DFT results

Compound  Symmetry  System  Functional  Result
Ca3YO4  #221  -  r2SCAN  least plasma energy over polarisations 4.13 eV; ratio of the second-greatest to the greatest of the three principal plasma energies 1; share of sunlight that a flat surface absorbs 43 %; transmittance of daylight through a film 10 nm thick 95 %; plasmonic quality −ε1/ε2 at 633 nm 2.19; reflectance at 633 nm 66 %
La3B15H2  #139  -  r2SCAN  least plasma energy over polarisations 1.41 eV; ratio of the second-greatest to the greatest of the three principal plasma energies 1; share of sunlight that a flat surface absorbs 48 %; transmittance of daylight through a film 10 nm thick 65 %; plasmonic quality −ε1/ε2 at 633 nm 0.00; reflectance at 633 nm 14 %
BiTiWO6  R3  -  r2SCAN  least plasma energy over polarisations 3.16 eV; ratio of the second-greatest to the greatest of the three principal plasma energies 0.87; share of sunlight that a flat surface absorbs 71 %; transmittance of daylight through a film 10 nm thick 94 %; plasmonic quality −ε1/ε2 at 633 nm 0.00; reflectance at 633 nm 6 %
SrCuPF  P4/mmm  -  r²SCAN+rVV10  least plasma energy over polarisations 0.05 eV; ratio of the second-greatest to the greatest of the three principal plasma energies 1; share of sunlight that a flat surface absorbs 65 %; transmittance of daylight through a film 10 nm thick 72 %; plasmonic quality −ε1/ε2 at 1064 nm 0.00; reflectance at 1064 nm 28 %
SrPtBi  F-43m  -  r2SCAN  least plasma energy over polarisations 3.88 eV; ratio of the second-greatest to the greatest of the three principal plasma energies 1; share of sunlight that a flat surface absorbs 55 %; transmittance of daylight through a film 10 nm thick 34 %; plasmonic quality −ε1/ε2 at 633 nm 0.00; reflectance at 633 nm 33 %
copper disulfide (CuS2)  #58  -  r2SCAN  least plasma energy over polarisations 4.42 eV; ratio of the second-greatest to the greatest of the three principal plasma energies 0.85; share of sunlight that a flat surface absorbs 49 %; transmittance of daylight through a film 10 nm thick 83 %; plasmonic quality −ε1/ε2 at 633 nm 0.53; reflectance at 633 nm 36 %
Rb12BaSn5I12  #156  wavelength: 555, thickness: 200  r2SCAN  least plasma energy over polarisations 0.00 eV; ratio of the second-greatest to the greatest of the three principal plasma energies 1; width of the clear window above the lowest plasmon 0.00 eV; reflectance at 555 nm 22 %; plasmonic quality −ε1/ε2 at 555 nm 0.00; lightness L* 54
SrTi3N4  R-3m  -  r2SCAN  least plasma energy over polarisations 3.79 eV; ratio of the second-greatest to the greatest of the three principal plasma energies 1; share of sunlight that a flat surface absorbs 49 %; transmittance of daylight through a film 200 nm thick 2 %; plasmonic quality −ε1/ε2 at 555 nm 0.00; reflectance at 555 nm 17 %
C20H56Br  #6  wavelength: 633, thickness: 10  r2SCAN  least plasma energy over polarisations 0.00 eV; ratio of the second-greatest to the greatest of the three principal plasma energies 0.39; width of the clear window above the lowest plasmon 7.63 eV; reflectance at 633 nm 27 %; plasmonic quality −ε1/ε2 at 633 nm 0.00; lightness L* 53
SrNiH3  #221  -  r2SCAN  least plasma energy over polarisations 4.89 eV; ratio of the second-greatest to the greatest of the three principal plasma energies 1; share of sunlight that a flat surface absorbs 44 %; transmittance of daylight through a film 200 nm thick 6 %; plasmonic quality −ε1/ε2 at 555 nm 0.00; reflectance at 555 nm 14 %
Nb2Be17  R-3m  wavelength: 633, thickness: 10  PBEsol  least plasma energy over polarisations 4.22 eV; ratio of the second-greatest to the greatest of the three principal plasma energies 0.93; reflectance at 633 nm 53 %; plasmonic quality −ε1/ε2 at 633 nm 0.00; lightness L* 76; redness a* 0.00
SnBi2Sb2  #156  wavelength: 633, thickness: 10  r²SCAN+rVV10  least plasma energy over polarisations 3.00 eV; ratio of the second-greatest to the greatest of the three principal plasma energies 1; reflectance at 633 nm 87 %; plasmonic quality −ε1/ε2 at 633 nm 2.05; lightness L* 95; redness a* 0.00
Li2Cu5S5  R-3m  -  r2SCAN  least plasma energy over polarisations 0.78 eV; ratio of the second-greatest to the greatest of the three principal plasma energies 1; share of sunlight that a flat surface absorbs 62 %; transmittance of daylight through a film 10 nm thick 76 %; plasmonic quality −ε1/ε2 at 633 nm 0.00; reflectance at 633 nm 12 %
Li11MgSi4  #215  -  r2SCAN  least plasma energy over polarisations 4.99 eV; ratio of the second-greatest to the greatest of the three principal plasma energies 1; share of sunlight that a flat surface absorbs 40 %; transmittance of daylight through a film 10 nm thick 90 %; plasmonic quality −ε1/ε2 at 633 nm 0.00; reflectance at 633 nm 6 %
Sc3Zr3TaN8  #12  -  r2SCAN  least plasma energy over polarisations 4.43 eV; ratio of the second-greatest to the greatest of the three principal plasma energies 0.95; share of sunlight that a flat surface absorbs 56 %; transmittance of daylight through a film 10 nm thick 84 %; plasmonic quality −ε1/ε2 at 633 nm 0.00; reflectance at 633 nm 8 %
CaTh4P5  I4/m  -  r2SCAN  least plasma energy over polarisations 3.86 eV; ratio of the second-greatest to the greatest of the three principal plasma energies 0.81; share of sunlight that a flat surface absorbs 58 %; transmittance of daylight through a film 200 nm thick 3 %; plasmonic quality −ε1/ε2 at 555 nm 0.00; reflectance at 555 nm 29 %
CsNdCuTe3  #63  -  r2SCAN  least plasma energy over polarisations 0.88 eV; ratio of the second-greatest to the greatest of the three principal plasma energies 0.68; share of sunlight that a flat surface absorbs 72 %; plasmonic quality −ε1/ε2 at 1550 nm 1.24; reflectance at 1550 nm 62 %; contrast of the reflectance between polarisations at 1550 nm 59 points
K2Li2Ba4Ag4Po3Te9  Pmm2  wavelength: 633, thickness: 10  PBEsol  least plasma energy over polarisations 0.05 eV; ratio of the second-greatest to the greatest of the three principal plasma energies 1; width of the clear window above the lowest plasmon 0.00 eV; reflectance at 633 nm 19 %; plasmonic quality −ε1/ε2 at 633 nm 0.00; lightness L* 52
Mg3Hf5N8  #166  -  r2SCAN  least plasma energy over polarisations 4.71 eV; ratio of the second-greatest to the greatest of the three principal plasma energies 1; share of sunlight that a flat surface absorbs 52 %; transmittance of daylight through a film 10 nm thick 93 %; plasmonic quality −ε1/ε2 at 633 nm 0.00; reflectance at 633 nm 13 %
Mg3Zr4N7  #12  -  r²SCAN+rVV10  least plasma energy over polarisations 2.91 eV; ratio of the second-greatest to the greatest of the three principal plasma energies 0.95; share of sunlight that a flat surface absorbs 67 %; transmittance of daylight through a film 10 nm thick 83 %; plasmonic quality −ε1/ε2 at 1064 nm 1.22; reflectance at 1064 nm 57 %
In3Ta2O6  #12  -  r²SCAN+rVV10  least plasma energy over polarisations 0.37 eV; ratio of the second-greatest to the greatest of the three principal plasma energies 0.97; share of sunlight that a flat surface absorbs 39 %; transmittance of daylight through a film 10 nm thick 77 %; plasmonic quality −ε1/ε2 at 633 nm 1.49; reflectance at 633 nm 60 %
LiZr3N4  #221  -  r2SCAN  least plasma energy over polarisations 5.06 eV; ratio of the second-greatest to the greatest of the three principal plasma energies 1; share of sunlight that a flat surface absorbs 53 %; transmittance of daylight through a film 200 nm thick 21 %; plasmonic quality −ε1/ε2 at 555 nm 0.00; reflectance at 555 nm 16 %
Sr2Ti2O5  #131  wavelength: 633, thickness: 10  r2SCAN  least plasma energy over polarisations 2.02 eV; ratio of the second-greatest to the greatest of the three principal plasma energies 1; width of the clear window above the lowest plasmon 2.18 eV; reflectance at 633 nm 6 %; plasmonic quality −ε1/ε2 at 633 nm 0.00; lightness L* 30
Ca4TlPb3  #229  wavelength: 800, thickness: 10  PBEsol  least plasma energy over polarisations 6.18 eV; ratio of the second-greatest to the greatest of the three principal plasma energies 1; reflectance at 800 nm 83 %; plasmonic quality −ε1/ε2 at 800 nm 2.15; lightness L* 79; redness a* 10
LiHf3N4  #221  -  r2SCAN  least plasma energy over polarisations 5.38 eV; ratio of the second-greatest to the greatest of the three principal plasma energies 1; share of sunlight that a flat surface absorbs 46 %; transmittance of daylight through a film 200 nm thick 33 %; plasmonic quality −ε1/ε2 at 555 nm 0.00; reflectance at 555 nm 8 %
TlB4N4  P2/m  -  r²SCAN+rVV10  least plasma energy over polarisations 0.90 eV; ratio of the second-greatest to the greatest of the three principal plasma energies 0.99; share of sunlight that a flat surface absorbs 50 %; transmittance of daylight through a film 10 nm thick 95 %; plasmonic quality −ε1/ε2 at 1550 nm 6.55; reflectance at 1550 nm 65 %
Ge3Te2Cl6  P-3  wavelength: 555, thickness: 200  r²SCAN+rVV10  least plasma energy over polarisations 0.00 eV; ratio of the second-greatest to the greatest of the three principal plasma energies 1; width of the clear window above the lowest plasmon 0.00 eV; reflectance at 555 nm 18 %; plasmonic quality −ε1/ε2 at 555 nm 0.00; lightness L* 49
Y5N3F4  I4/mmm  -  r²SCAN+D4  least plasma energy over polarisations 0.97 eV; ratio of the second-greatest to the greatest of the three principal plasma energies 1; share of sunlight that a flat surface absorbs 51 %
Sr3La2Te10  #139  -  r2SCAN  least plasma energy over polarisations 0.53 eV; ratio of the second-greatest to the greatest of the three principal plasma energies 1; share of sunlight that a flat surface absorbs 45 %; plasmonic quality −ε1/ε2 at 1064 nm 3.49; reflectance at 1064 nm 69 %; contrast of the reflectance between polarisations at 1064 nm 73 points
Rb20Ge5O4  #23  wavelength: 633, thickness: 10  PBEsol  least plasma energy over polarisations 1.08 eV; ratio of the second-greatest to the greatest of the three principal plasma energies 0.93; width of the clear window above the lowest plasmon 0.00 eV; reflectance at 633 nm 19 %; plasmonic quality −ε1/ε2 at 633 nm 0.00; lightness L* 43
BaInNb2O6  #225  wavelength: 633, thickness: 10  r2SCAN  least plasma energy over polarisations 3.76 eV; ratio of the second-greatest to the greatest of the three principal plasma energies 1; width of the clear window above the lowest plasmon 0.79 eV; reflectance at 633 nm 9 %; plasmonic quality −ε1/ε2 at 633 nm 0.00; lightness L* 44
Ti2O2N  #12  -  r2SCAN  least plasma energy over polarisations 2.19 eV; ratio of the second-greatest to the greatest of the three principal plasma energies 0.91; share of sunlight that a flat surface absorbs 63 %; transmittance of daylight through a film 200 nm thick 2 %; plasmonic quality −ε1/ε2 at 555 nm 0.00; reflectance at 555 nm 20 %